[DFT (r2SCAN)] Sr2Ag5Zn5 (Pmmm): shear modulus = 27.0 GPa, Young's modulus E = 71.5 GPa, Poisson ratio = 0.32, theoretical density = 7.24 g/cm3, B = 67.1 GPa, elastic anisotropy (universal index) = 0.07
[DFT (r2SCAN)] TmMgSn (I4/mmm): shear modulus = 42.7 GPa, Young's modulus E = 105 GPa, Poisson ratio = 0.23, theoretical density = 7.00 g/cm3, B = 64.0 GPa, elastic anisotropy (universal index) = 0.63
[r2SCAN+rVV10] SrRhSn (P4/nmm): shear modulus = 29.1 GPa, Young's modulus E = 74.5 GPa, Poisson ratio = 0.28, theoretical density = 6.74 g/cm3, B = 55.7 GPa, elastic anisotropy (universal index) = 0.46
[DFT (r2SCAN)] MoRh4Ir (Cmmm): shear modulus = 168 GPa, Young's modulus E = 424 GPa, Poisson ratio = 0.26, theoretical density = 13.8 g/cm3, B = 293 GPa, elastic anisotropy (universal index) = 0.28
[r2SCAN+U] Co3(AsO4)2 (P21/c): shear modulus = 57.2 GPa, Young's modulus E = 149 GPa, Poisson ratio = 0.30, theoretical density = 5.16 g/cm3, B = 123 GPa, elastic anisotropy (universal index) = 0.06; vs measured: density 5.2 g/cm³ (single crystal, X-ray density, X-ray diffraction)
[DFT (r2SCAN)] CaNi2Ga9 (P6/mmm): shear modulus = 20.5 GPa, Young's modulus E = 56.6 GPa, Poisson ratio = 0.38, theoretical density = 6.35 g/cm3, B = 77.5 GPa, elastic anisotropy (universal index) = 1.4
[DFT (r2SCAN)] Ba2RuH6 (Fm-3m): shear modulus = 22.6 GPa, Young's modulus E = 57.9 GPa, Poisson ratio = 0.28, theoretical density = 4.89 g/cm3, B = 44.5 GPa, elastic anisotropy (universal index) = 0.28
[DFT (r2SCAN)] Y2Ir3Ga (R-3m): shear modulus = 67.3 GPa, Young's modulus E = 179 GPa, Poisson ratio = 0.33, theoretical density = 12.8 g/cm3, B = 175 GPa, elastic anisotropy (universal index) = 0.76